formula, symmetry, system, functional, remark, result
WOCl₄(a) → WCl₄(a) + O(a) on Si-terminated t-WSi₂(112) predosed to a coverage of 18.5 W atoms/nm², -, A = 1.24 nm², RPBE//rev-vdW-DF2, "the barrier may be far too high, as the path may not begin at the reactant's lowest pose; the saddle has no imaginary mode on a rigid slab; the layer is metastable; the clean surface was searched harder than the layer; the clean surface's value is doubtful; further bonds break past the saddle", "energy of the transition state less that on the clean surface, both relative to the gas -5.27 eV"
Si dangling bond with mixed Ge/O/Si backbonding near the interface of a HfO₂/SiO₂ stack on Si₀.₅Ge₀.₅(001) pseudomorphic to Si, -, "0.7 Å into the Si0.5Ge0.5 from interface 1, the upper (001) face of Si0.5Ge0.5 against SiO2, total charge 0, reaction: Si• + HCl → Si-Cl + H", RPBE, "one path at one site in one model; the released atom ends up bonded, not free; not checked against measurements", energy of the initial state relative to the neutral dangling bond alone and HCl in the gas 1.46 eV
interstitial C near the SiO₂/4H-SiC interfaces on both polar faces (model 3), -, "1.9 Å into the 4H-SiC from interface 1, the Si face, (0001), of 4H-SiC against SiO2, bonded to 1 C + 2 Si at charge +2, bonded to 4 Si at charge -2, Fermi level at the VBM of 4H-SiC, against graphite", HSE06, one site in one model; its depth differs with its charge; not checked against measurements, formation energy (charge +2) 3.90 eV; formation energy (charge +1) 4.52 eV
cubic GaAl₃P₄, "P4̄3m, No. 215", "carbon interstitial (Cᵢ), ordered alloy, elemental reference states for all atomic chemical potentials", r2SCAN with HSE06 band edges, a lower state may be missing; not checked against measurements, formation energy with Fermi level in mid gap 4.32 eV; most stable charge with Fermi level in mid gap 0.00 e
cubic SrTiO₃ (Pm-3m) with a 12.5% Zr fraction on the Ti sublattice (2.1×10²¹ cm⁻³), -, "periodic dopants in the neutral charge state, lattice vectors of the r2SCAN-relaxed undoped host, spin-orbit effects omitted", LAK on r2SCAN geometries, not checked against measurements; forms that distort the whole host were lower, "dopant scattering potential for electrons (rms matrix element times cell volume, between states 0.80 Å⁻¹ apart and 0.09 eV from the band edge) 79 eV Å³"
amorphous phase of In-Ga-Zn-O with 2:1:2 cation stoichiometry, -, "O atom (bonded to 1 Ga and 3 Zn; 3.54 Å from the defect) at interstitial H (charge -1; as a hydroxyl; nearest metals Zn at 2.4 Å, In at 2.5 Å, Zn at 2.6 Å, Zn at 3.0 Å and In at 3.0 Å)", LAK on r2SCAN geometries, "such values missed their lab check; a learned potential made the glass; it may ionize in a larger cell; metals trap two of the electrons, and in HSE06 such forms are almost never as stable as charge +1; includes a lasting rearrangement of the glass; the sign means little, as η is near 1", quadrupole coupling C_Q of ¹⁷O 2.96 MHz
a Si dangling bond (backed by three Si) near the interface of HfO2 on Si(001), -, "0.6 Å into the Si from interface 1, the upper (001) face of Si against HfO2, total charge -1, reaction: Si-H → H in one of that atom's back bonds", HSE06, "one path at one site in one model; a carrier stays in the bands, so the reacting atoms have another charge; this method missed its lab check", forward barrier 1.51 eV; reverse barrier 0.11 eV; reaction energy (final less initial state) 1.40 eV
TaC, Fm-3m, "Sb migration by the vacancy mechanism, on C's site, paired with a vacancy of C", PBEsol on r2SCAN geometries, not checked against measurements; may not be converged with the cell's size, solute-vacancy binding energy (positive if they attract) 0.38 eV
model of the nitrided Si(001)–SiO₂ interface, -, added O atom (bonded to 1 H at 0.96 Å and 1 Si at 1.69 Å with an angle of 110°; 0.9 Å into the Si from the interface) at a regular Si-Si bond with added H and OH (charge 0; 1.0 Å into the Si from the interface) in a stack, HSE06, one small model of the interface, intrinsic-atomic-orbital (IAO) charge of O (ground state) -0.82 e
a-SiO₂ with a surface fluorine concentration of 4.1 at./nm², -, "etch step (*O)3SiF + CH3F(g) → (*O)2SiF2 + *OCH3 (CH3F breaking the Si-O back bond), Si center, neighbors before reaction F (1.56 Å), O (1.61 Å), O (1.62 Å) and O (1.64 Å), scission of the 1.61 Å bond, 1.45 nm² cell", transition-state theory on HSE06-D3(BJ)//r2SCAN+rVV10 with a CCSD(T) cluster correction, "r2SCAN+rVV10 missed its lab check on barriers; one patch of a glass that a learned potential made; one site of one small amorphous model; other bonds change too; the surface is metastable, as it has a lower form", "log10 of the rate of crossing the barrier in s⁻¹ (from the gas at 1 Torr, per free site, 25 °C) -42.5; log10 of the rate of crossing the barrier in s⁻¹ (from the gas at 1 Torr, per free site, 250 °C) -23.3; log10 of the rate of crossing the barrier in s⁻¹ (from the gas at 1 Torr, per free site, 600 °C) -12.9; log10 of the rate constant of crossing the barrier in s⁻¹ (from the adsorbed state, 25 °C) -36.7; log10 of the rate constant of crossing the barrier in s⁻¹ (from the adsorbed state, 250 °C) -15.9; log10 of the rate constant of crossing the barrier in s⁻¹ (from the adsorbed state, 600 °C) -4.7"
reaction Si2Cl6* → 2 SiCl3* on Co/Si-terminated CoSi(100) precovered with 13.7 Si per nm², -, A = 1.17 nm², rev-vdW-DF2, "the barrier may be too low, as DFT didn't follow the whole path; DFT didn't follow the whole path", Si-Si distance in the transition state (breaking bond) 2.57 Å; magnitude of the transition state's imaginary frequency (rigid slab) 24 cm-1; net Bader charge on the adsorbate in the transition state -0.66 e; zero-point correction to the forward barrier -0.04 eV
"MoSe₂ (2H polytype, P63/mmc) containing 6.7×10²⁰ Ge atoms per cm³ on 2.08% of its Se lattice sites", -, "layered bulk crystal, periodic neutral dopants, pristine r2SCAN+rVV10 cell, no SOC", LAK on r2SCAN+rVV10 geometries, not checked against measurements; one dopant per cell can't show mixed charge states, number of free carriers per dopant in the host's bands 0.00
(0001) face of ruthenium with 25% of its hcp hollows filled by oxygen in a 2×2 superstructure, -, "C atom (bonded to 2 H, N and C) of intact adsorbed (3-aminopropyl)triethoxysilane, adsorption density 0.57 nm⁻²", r2SCAN on r2SCAN+rVV10 geometries, -, "Bader charge of C (ground state) 0.32 e; Bader charge of C (with the core hole, counting its charge) -0.77 e; adsorbate's gain of Bader electrons with the core hole (which overstates the charge transfer) 0.36"
reaction CH3C(CH2)CH2* → tmm* + H* on Al-terminated NiAl(100), -, tmm: trimethylenemethane, optB88-vdW//rev-vdW-DF2, the same calculation in rev-vdW-DF2 missed its lab check, activation barrier from the adsorbed reactant 0.82 eV
aqueous reaction Si(CH3)3(OSi(OH)3) + H3PO4 → Si(OH)(CH3)3 + Si(OH)3(OP(O)(OH)2), -, "undissociated species, c = 1 mol/L, pure H2O as implicit solvent only", DLPNO-CCSD(T)/CBS//B3LYP-D4 plus ωB97M-V/SMD solvation, checked against only a few measurements, Gibbs energy of reaction at 25 °C 12.6 kJ/mol
bare Rh(111), -, "band of the rock of CH3 bonded to In (the 3rd highest in wavenumber of 3 such; 2 modes per cell) at the reacting site after the step InMe3 → InMe2* + Me*, 1.0 nm² cell", r2SCAN+rVV10, not checked against measurements; the product may have lower forms, "infrared intensity (per cell, field normal to the surface) 0.6 km/mol"